Compound; Symmetry; Functional; Result
H3CdSCl3; Pm; r2SCAN+D3(BJ); calculated E_g 2.4 eV
SnAlMo₄; I422, tetragonal; r2SCAN meta-GGA; bulk modulus B 171 GPa